Calculated properties

formula; space group; system; theory; remark; result
LiNiBr₄; I4̄; -; DFT (LDA); -; largest local magnetic moment (spin contribution) 1.364 μB
Cs₃KRb₂Au₃Br₃; Cm; -; DFT-PBEsol; -; V/N 42 A^3/atom
Al3InN4; P-43m; -; DFT-r2SCAN; -; "Hill shear modulus 105.5 GPa; VRH Young's modulus 267.3 GPa; highest Γ-point phonon frequency of the simulation cell 702.5 cm⁻¹; mixing energy relative to AlN and InN in the F4̄3m structure 61.19 meV/atom; VRH Poisson's ratio 0.267; Vickers hardness (empirical model) 15.92 GPa"
HgPtCl₆; C2/m; under uniaxial strain of -1.5% in the [001] direction; HSE06+D3; -; lowest q = 0 optical phonon frequency ν_opt (minus sign if imaginary) 37.34 cm⁻¹
Si₃Ge₂Sn; I4̄m2; -; DFT-PBEsol; doubtful: the gap is so narrow that the bands may be crossed or inverted; calculated VBM–CBM gap 0.1 eV
AsAt₃; R3̄; at 1.5 GPa; DFT (LDA); -; lowest q = 0 optical phonon frequency ν_opt (minus sign if imaginary) 36.79 cm⁻¹
Mg₃In₂; P3̄m1; -; DFT-PBEsol; -; "ħω_p (directional average) 5.779 eV; bare in-plane plasma frequency ω_p,ab 5.562 eV; c-axis unscreened plasma energy 6.191 eV; ρ_0λ averaged over transport directions 13.21 10⁻¹⁶ Ω m²; resistivity–mean free path product in the basal plane 13.56 10⁻¹⁶ Ω m²; ρ_0 × λ (∥ c) 12.55 10⁻¹⁶ Ω m²"
BaAgAl₂; R3̄m; -; PET-OMat-S (machine-learned potential); -; V/N 27 A^3/atom